DFT results

- GeSe2 (amorphous), reaction Ge-Se + HCl → Ge-Cl + H-Se of one molecule with one Ge-Se bond, for cleavage of one 2.44 Å bond selected for a low transition-state energy, where the attacked Ge has 2 Se neighbors and the departing Se has 2 Ge neighbors, with an Ge–Se–Ge angle of 94°: r²SCAN on r²SCAN+rVV10 geometries (remark: not checked against measurements; a learned potential made the glass) reactant complex energy with respect to the isolated molecule and the empty glass 0.10 eV
- h-boron nitride (P6_3/mmc), pair made of a nitrogen-site vacancy and substitutional carbon on the boron site, at the measured lattice, charge 0, Cs symmetry, atom: the defect's C, with 2 N as neighbours: DFT-HSE06 Einstein wavenumber ν̃_E in the stiffest direction with the remaining atoms held fixed 1003 cm⁻¹
- deposition of HfSi(s) from HfF4(g) and 3 SiH3N(CH3)2(g), releasing 3 CH3NCH2(g), 2 SiF2(g) and 6 H2(g): r²SCAN+rVV10//rev-vdW-DF2 (remark: this method missed its lab check, putting depositions too far uphill) ΔE_rxn (electronic) 7.86 eV, ΔrG at 200 °C, pi = 1 bar for every gas 2.85 eV, ΔrG at 300 °C, pi = 1 bar for every gas 1.97 eV, ΔrG at 400 °C, pi = 1 bar for every gas 1.08 eV
- α-quartz SiO2(10-10) with 7.6 vicinal silanols per nm², Cl atom (bonded to Zr; one of 4 alike) of intact adsorbed ZrCl4, coverage 0.76 per nm²: r²SCAN ΔSCF on r²SCAN+rVV10 geometries (remark: its lab check passed, but had no case like this) Cl 2p3/2 core-level binding energy (CLBE, from the surface's pre-adsorption vacuum level, aligned to one measured peak) 204.76 eV